monoclinic SiCl3 (space group C2/m), +6.75% [010]/[100] shear strain by MACE-MPA-0+D3(BJ) (machine-learned potential) -> lowest q = 0 optical phonon frequency ν_opt (minus sign if imaginary) 27.31 cm^-1
rhombohedral ordered Al0.5In0.5GaO3 (space group R3) by LDA (VWN) (remark: doubtful) -> hole effective mass (harmonic mean over directions) 1.580 mₑ
ordered Hf0.75Zr0.25S0.25Se1.75, sheet by GGA-PBEsol -> lattice parameter along the a axis 3.705 Å, lattice parameter b 12.82 Å, avg. NN distance r_NN 2.626 Å, thickness d from the bottommost to the topmost atom 3.205 Å
tetragonal Hg4CI4 (space group I4/mmm) by SevenNet-l3i5 (machine-learned potential) -> formation energy from the elements 0.39 eV atom⁻¹
tetragonal ordered In0.8Al0.2N (space group I4/mmm) by revPBE -> formation energy from the elements 0.11 eV atom⁻¹
tetragonal TlKPb2I6 (space group P4/mmm), keeping the CsKPb2I6 lattice by HSE -> calculated electronic band gap 1.97 eV
tetragonal Sc2GaN3 (space group I4/mmm), under uniaxial strain of -1.2% in the [001] direction by AM05 -> calculated electronic band gap 0.34 eV
Pb3S2Te (space group P-3m1) by PET-MAD-S 1.6 (machine-learned potential) -> formation energy from the elements -0.62 eV atom⁻¹
monoclinic ordered In0.875Al0.125P0.875As0.125 (space group Pm), +0.5% equibiaxial strain in (001) by r²SCAN -> calculated electronic band gap 1.05 eV
orthorhombic TiTaNbN3 (space group Imm2), under uniaxial strain of +0.5% in the [010] direction by r²SCAN -> lattice parameter along the a axis 3.058 Å, lattice parameter b 4.366 Å, c-axis length 9.325 Å, crystal density 9.702 g/cm³, avg. NN distance r_NN 2.140 Å, minimum first-shell distance around Ti 2.075 Å
monoclinic Hf5C5O2 (space group C2/m) by r²SCAN -> DOS within ~0.4 eV of E_F 0.124 states/eV per atom
rhombohedral La2FeScO6 (space group R-3) by GGA-PBE (remark: not the ground state) -> total magnetic moment per atom 0.50 Bohr magnetons per atom
cubic ordered Ba0.5Sr0.5TiO3 (space group Fm-3m), under uniaxial strain of -3% in the [111] direction by GGA-PBE -> calculated electronic band gap 1.70 eV; vs observed: Ba0.5Sr0.5TiO3 (alloy, Pm-3m): optical gap 3.2 eV (film, spin-coated at 8000 rpm on Si, annealed at 850 C, Tauc plot from reflectance)
rhombohedral LuYAl2O6 (space group R32) by GGA-PBE -> electron effective mass 0.63 mₑ
Zr3S4 (space group Cmmm) by DFT-LDA -> DOS within ~0.2 eV of E_F 0.463 states/eV per atom
monoclinic ordered InAs0.25P0.75 (space group Cm), ordered Cm structure with 46% unlike-atom pairs by PET-OMAD-S (machine-learned potential) -> energy difference ΔE with respect to the Cm arrangement having 42% dissimilar-atom pairs -0.831 meV atom⁻¹
tetragonal Y2S2Te (space group I4/mmm), P = 2 GPa by GGA-PBEsol -> atomic volume 25.0 Å³/atom
orthorhombic ordered Ba0.5Ca0.5Hf0.5Zr0.5O3 (space group Pmmm) by GGA-PBEsol -> formation energy from the elements -3.36 eV atom⁻¹
Cs2LuAgI6 (space group Fm-3m) by GGA-PBEsol -> crystal density 5.324 g/cm³, avg. NN distance r_NN 3.182 Å, lattice parameter along the a axis 11.78 Å, mean bond length between the Cs site and its 12 nearest neighbours 4.165 Å
monoclinic antimony(III) selenide (space group C2/m) by r2SCANh -> calculated electronic band gap 1.20 eV; vs observed: Sb2Se3 (phase not stated): band gap 1.2 eV (direct, approximate)
hexagonal AgCd (space group P-6m2) by revPBE -> bulk modulus B 69 GPa
hexagonal TaTiN2 (space group P-6) by PET-OMat-S (machine-learned potential) -> lowest q = 0 optical phonon frequency ν_opt (minus sign if imaginary) 149.7 cm^-1
cubic ordered CdTe0.75Se0.25 (space group P-43m), -3% equibiaxial strain in (111) by PW91 -> calculated electronic band gap 0.58 eV
cubic K2CuAsCl6 (space group Fm-3m) by GGA-PBE -> calculated smallest valence-to-conduction band gap at the same k-point 1.654 eV